First-principles data

- amorphous indium gallium zinc oxide with an atomic ratio of In:Ga:Zn = 1:2:1, Ga atom (with a share of the trapped electrons; neighbours O at 1.86, 1.88 and 1.91 Å; nearest metal In at 2.76 Å; 1.31 Å from the defect) at an O vacancy with one H 3.9 Å away (charge -1; as H on metal; the missing O was bonded to 2 Ga and 1 Zn; the metals nearest to the vacant site are Ga at 1.3 Å, Ga at 2.1 Å, In at 2.1 Å, Ga at 3.3 Å and Ga at 3.4 Å): r2SCAN ΔSCF (remark: not checked against measurements; a learned potential made the glass; metals trap two of the electrons, and in HSE06 such forms are almost never as stable as charge +1; without the cell's charged background, about 0.2 eV higher per unit of positive charge) gallium 2p core-level binding energy minus its mean value in the film without defects -0.52 eV
- ligand redistribution ScCl3(g) + GeH4(g) → ScHCl2(g) + GeH3Cl(g): collision-limit rate theory on CCSD(T)//ωB97X-D3(BJ) (remark: not checked against measurements; no saddle was found, and the real rate may be far lower) upper bound on log10 k_HPL at 100 °C (k in cm³/molecule/s) -30.7, upper bound on log10 k_HPL at 200 °C (k in cm³/molecule/s) -25.8, upper bound on log10 k_HPL at 300 °C (k in cm³/molecule/s) -22.6, upper bound on log10 k_HPL at 400 °C (k in cm³/molecule/s) -20.3
- ligand redistribution InF3(g) + SiCl(CH3)3(g) → InClF2(g) + SiF(CH3)3(g): transition-state theory with Eckart tunneling on PW6B95-D3(BJ)//ωB97X-D3(BJ) (remark: not checked against measurements; overstated, as the saddle lies below the reactants) log10 k_HPL at 100 °C (k in cm³/molecule/s) -9.7, log10 k_HPL at 200 °C (k in cm³/molecule/s) -10.3, log10 k_HPL at 300 °C (k in cm³/molecule/s) -11.0, log10 k_HPL at 400 °C (k in cm³/molecule/s) -11.5
- amorphous Ta2O5 between TiN(001) electrodes, Ta atom (bonded to 4 O at 1.88 to 2.01 Å and 1 N at 2.15 Å; 2.3 Å into the amorphous Ta2O5 from the electrode's outer plane) in a stack: PBEsol ΔSCF on r2SCAN geometries (remark: atoms' shifts narrowly missed their lab check; one small model of the interface; a final state screened by an electron from the metal, up to 1 eV under the poorly screened one; the oxide's binding energies are probably too high) Ta 4f binding energy relative to gas-phase TaF5 (solid referenced to the Fermi level, gas to the vacuum level) -10.31 eV
- transition state for gas-phase ligand exchange between WH2Cl4 and SiH4 to give WH3Cl3 and SiH3Cl, singlet pathway: ωB97X-D3(BJ) imaginary-mode wavenumber (magnitude) 45 1/cm, length of the additional W-Si bond between the two reactants 2.97 Å, W-Si MBO (additional reactant–reactant bond) 0.25, length of the additional Cl-Si bond between the two reactants 2.75 Å, Cl-Si MBO (additional reactant–reactant bond) 0.23, Hirshfeld charge of the first reactant fragment -0.06 e
- zinc-blende InP (F-43m), Mo on In's site, net spin 2 μB at charge +1 and 1 μB at charge 0: HISS + one-dimensional multiphonon theory with HSE06 coupling (remark: other routes probably dominate; such values missed their lab check badly, and real capture can be far faster) electron capture cross section by direct multiphonon emission at 300 K for the defect in charge state +1 4.8e-24 cm²
- H/Si(110) (1 ML, on-top sites), ordered monolayer of the alkene C10H20 (Si-H* + R-CH=CH2 → Si-CH2CH2R*, R = octyl), grafting density 3.19 molecules/nm², 2 per simulation cell: rev-vdW-DF2 (remark: not checked against measurements) energy of reaction per attached molecule starting from the unfunctionalised substrate and the gas (negative if downhill) -1.93 eV, ΔE_rxn per unit area (vs uncoated surface + gas, negative if exothermic) -6.2 eV/nm²
- gaseous Nb(NH2)5, name: pentaamidoniobium: CCSD(T)//ωB97X-D3(BJ) (remark: not checked against measurements; spin-contaminated) IE_v 8.46 eV
- β-Si3N4, Ge_Si–Mg_Si pair, charge -1, spin 1/2, about Cs symmetry, nucleus: Ge with 4 N at 1.81 to 1.82 Å, part of the defect, 1.82 Å from the atom with the most spin: r2SCAN on HSE06 geometries germanium-73 quadrupole coupling constant (QCC) -10.8 MHz, net spin within the atom's Voronoi cell -0.003 electrons
- pristine (0001) facet of Re, ordered monolayer of the carboxylic acid C7H6O2 (R-COOH → RCOO* + ½ H2, R = phenyl), grafting density 3.81 molecules/nm², 2 per simulation cell: BEEF-vdW on rev-vdW-DF2 geometries (remark: this kind of calculation missed its lab check; such changes were mostly too negative; a ring has leant over, and binds through its carbons) WF shift vs. uncoated substrate -1.37 eV
- amorphous Ga2O3, O atom (neighbours Ga at 1.79 Å (which has 4 O), Ga at 1.88 Å (5 O), Ga at 1.99 Å (5 O); 1.44 Å from the defect) at an O vacancy (charge +2; the missing O was bonded to 3 Ga; nearest metals Ga at 1.6 Å, Ga at 2.1 Å, Ga at 2.2 Å, Ga at 3.1 Å and Ga at 3.3 Å): DFT (r2SCAN) (remark: not checked against measurements; a learned potential made the glass; includes a lasting rearrangement of the glass; without the cell's charged background, about 0.2 eV higher per unit of positive charge; with the core hole its sign may differ) initial-state chemical shift of the O 1s binding energy from its mean in the defect-free film 0.28 eV, initial-state O 1s core-level binding energy shift relative to the same atom in the defect-free structure 0.61 eV
- 4H-SiC, complex of an As atom occupying a Si lattice site and a vanadium atom occupying a Si lattice site, 4H polytype, charge +1, spin 1/2, on the hexagonal site of Si and the quasi-cubic site of Si, about Cs symmetry, nucleus: Si with 4 C at 1.86 to 1.89 Å, 3.11 Å from the atom with the most spin, mean of 2 alike: hybrid DFT (HSE06) (remark: the isotropic part lacks core polarization) Si-29 contact hyperfine constant -25.5 MHz, ²⁹Si dipolar hyperfine coupling T (A∥ = a_iso + 2T) -1.73 MHz
- Ge(100)-(2×1), with one H on each dimer atom, after replacing 3.1 H per nm² by F, 1.28 nm² cell: HSE06//r2SCAN+rVV10 (remark: r2SCAN+rVV10 missed its lab check on level shifts) highest occupied energy level in the top half of the slab with respect to vacuum -6.30 eV, lowest unoccupied state in the upper half of the slab, referenced to the vacuum level -4.53 eV
- Ge monomer on Ta(100): r2SCAN+rVV10 (remark: this method missed its lab check on barriers) adatom migration barrier for hopping in the most favorable direction 2.188 eV, exchange diffusion barrier with a surface atom 2.526 eV
- interstitial O near the interface of amorphous HfO2 on amorphous Al2O3, 3.1 Å into the amorphous HfO2 from interface 1, bonded to 2 Hf + 1 O at charge +2, bonded to 3 Hf at charge -2: hybrid DFT (HSE06) (remark: one site in one model; a metastable level; includes a wider rearrangement of the stack; the defect moves or rebonds away from this site; not converged with the cell's size; this method missed its lab check; includes rebonding) vertical CTL (-1 → -2) referenced to the VBM of a-HfO2 3.21 eV, Franck-Condon relaxation energy in charge state -2 after the vertical transition from -1 2.09 eV, configuration-coordinate difference ΔQ between the -1 and -2 charge states 35.2 amu^½ Å
- α-quartz SiO2 (P3_221, no. 154), Al_Si–K_i pair, charge +1, spin 1/2, about C1 symmetry, nucleus: Si with 4 O at 1.60 to 1.63 Å, 3.47 Å from the atom with the most spin: PBEsol on HSE06 geometries (remark: HSE06, which gave the structure, may spread the hole too far; the isotropic part lacks core polarization) Si-29 contact hyperfine constant 12.0 MHz, ²⁹Si dipolar hyperfine coupling T (A∥ = a_iso + 2T) 0.54 MHz
- gaseous SiHBr2, name: dibromosilyl radical: binary-encounter-Bethe (BEB) theory on Hartree-Fock orbitals with an ωB97M-V threshold (remark: this method missed its lab check) peak value of the total electron ionisation cross-section Q_ion 11.3 Å²
- RhO(hfac)* → Rh(hfac)* + O* (hfac = hexafluoroacetylacetonate) on Rh(211), hfac: hexafluoroacetylacetonate: optB88-vdW//rev-vdW-DF2 (remark: the same calculation in rev-vdW-DF2 missed its lab check) transition-state energy relative to the adsorbed reactant 0.41 eV
- wurtzite AlN with Ga on 4.17% of the cation sites and Gd on 4.17% of the cation sites, stress-free, one quasi-random Al44Ga2Gd2N48 cell, uniform polarization reversal through the layered hexagonal structure: HSE06 on r2SCAN+rVV10 geometries (remark: not checked against measurements) ferroelectric switching barrier 244.0 meV per formula unit
- bare β-Mo2N(001), etch step CF4(g) → CF3 (on 3 Mo) + F (on 1 Mo) (CF4 breaking its C-F bond), 1.44 nm² cell: r2SCAN+rVV10 (remark: not checked against measurements; r2SCAN+rVV10's magnetism here may be an artefact; the surface is metastable, as it has a lower form) adsorption energy before reaction (negative if bound) -0.29 eV, E(product) − E(separated reactants) -2.70 eV
- ZrSi2 (Cmcm), dissolved Ir, rich limits set by the pure elements or spontaneous vacancies, ignoring other compounds: optB86b-vdW on r2SCAN geometries (remark: not checked against measurements) equilibrium interstitial diffusion activation energy Q in the Zr-rich limit, measured from its lowest-energy site 3.47 eV, equilibrium interstitial diffusion activation energy Q in the Si-rich limit, measured from its lowest-energy site 3.17 eV
- reaction of TiBr3I with HI to form TiBr2I2 and HBr in the gas phase: PBE0-D3(BJ)//ωB97X-D3(BJ) (remark: the same calculation in ωB97M-V missed its lab check on activation energies) enthalpy barrier at 298 K with respect to the free reactants on the singlet potential energy surface 46.3 kJ mol⁻¹
- amorphous In-Ga oxide (In:Ga = 1:5), O atom (neighbours Ga at 1.87 Å (which has 4 O), Ga at 1.88 Å (4 O), Ga at 1.97 Å (4 O); 1.99 Å from the defect) at an O vacancy (charge +2; the missing O was bonded to 1 In and 2 Ga; nearest metals Ga at 2.1 Å, Ga at 2.3 Å, In at 2.4 Å, Ga at 3.1 Å and Ga at 3.2 Å): DFT (r2SCAN) (remark: not checked against measurements; a learned potential made the glass; includes a lasting rearrangement of the glass; without the cell's charged background, about 0.2 eV higher per unit of positive charge; with the core hole its sign may differ) initial-state chemical shift of the O 1s binding energy from its mean in the defect-free film 0.58 eV, initial-state O 1s core-level binding energy shift relative to the same atom in the defect-free structure 1.04 eV
- Fd-3m germanium host with magnesium impurities at 3.12% occupancy of the Ge site (1.4×10²¹ cm⁻³), neutral dopants in a periodic supercell, undoped r2SCAN lattice parameters, without SOC, CBM taken at L: TASK on r2SCAN geometries (remark: not checked against measurements) E_VBM − EF (pristine host, rigid bands, equal hole concentration) 0.796 eV, density of states at the Fermi energy for a rigid-band model of the pristine host with equal hole density 6.4e+21 per eV per cm³
- gaseous IrO(OH)2, name: dihydroxooxoiridium: binary-encounter-Bethe (BEB) theory on G0W0 levels//ωB97X-D3(BJ) (remark: not checked against measurements) total cross section for ionization by electron impact at 10 eV 0.0401 Å², total cross section for ionization by electron impact at 12 eV 0.486 Å², total cross section for ionization by electron impact at 15 eV 1.54 Å², total cross section for ionization by electron impact at 20 eV 3.85 Å², total cross section for ionization by electron impact at 30 eV 7.24 Å², total cross section for ionization by electron impact at 50 eV 10.3 Å²
- amorphous In-Ga mixed oxide with a molar In-to-Ga ratio of 2:1, O atom (bonded to 3 In; to 3 In and 1 Ga without the defect; 2.92 Å from the defect) at interstitial H (charge -1; as a hydroxyl; nearest metals Ga at 2.5 Å, In at 2.7 Å, In at 2.8 Å, In at 3.0 Å and In at 3.1 Å): DFT (r2SCAN) (remark: such values missed their lab check; a learned potential made the glass; it may ionize in a larger cell; metals trap two of the electrons, and in HSE06 such forms are almost never as stable as charge +1; includes a lasting rearrangement of the glass) electric quadrupole coupling constant C_Q of the O-17 nucleus 3.96 MHz, asymmetry ηQ of the quadrupole coupling tensor 0.57
- HfZrO4 (P-1), As on O's site, an ordered alloy, on the 2i site with 1 Hf + 2 Zr + 1 O neighbours at a mean 2.20 Å: DD-RSH-CAM (remark: an unsure finite-size correction; this method missed its lab check) (7+/5+) CTL above the VBM 2.04 eV, (7+/5+) CTL below the CBM 4.49 eV
- Hg-substituted GaSb (F-43m, 3.12% Hg occupancy on the Ga site, 5.5×10²⁰ cm⁻³), neutral dopants in a periodic supercell, lattice constants fixed at the undoped r2SCAN+rVV10 values, without SOC: TASK on r2SCAN geometries (remark: not checked against measurements) εv − εF for the undoped host with a jellium background at matched hole concentration 0.272 eV
- formation of O⁻ and neutral WCl4(thf) by DEA to WOCl4(thf) in the gas phase, thf: tetrahydrofuran: PBE0-D3(BJ)//ωB97X-D3(BJ) (remark: not checked against measurements) thermochemical threshold at 0 K 4.41 eV
- C (Fd-3m, no. 227), Al_C–C_i pair, charge -2, Cs symmetry, local vibrational mode: the highest of 5 found about its light atoms, mainly a stretch of C-C: PBEsol at r2SCAN's lattice (remark: the defect has a further local mode, which wasn't calculated) harmonic vibrational wavenumber 1821 1/cm
- single In adatom at a close-packed step on vicinal Mo(110): RPBE (remark: the same calculation in r2SCAN+rVV10 missed its lab check on barriers) diffusion barrier for hops on the terrace above the step 0.188 eV, step-edge diffusion barrier (hopping along the step's foot) 0.228 eV, hopping barrier for interlayer transport down the step, measured from the upper-edge site 0.456 eV, Ehrlich–Schwoebel barrier for hopping (step-descent saddle energy minus terrace saddle energy) 0.355 eV, step-descent barrier by exchange, from the upper step edge 1.138 eV, ES barrier for descent by exchange, E_saddle(step) − E_saddle(terrace) 1.037 eV
- bromine-doped cubic-phase ZnS (F-43m) (Br on 3.12% of S sites, 8.0×10²⁰ Br atoms per cm³), neutral dopants arranged periodically, fixed undoped r2SCAN cell, without spin-orbit interaction: HSE06 on r2SCAN geometries (remark: not checked against measurements; the sampled k-points may miss some valleys) EF − EC (undoped host with the same number of electrons in jellium) 1.058 eV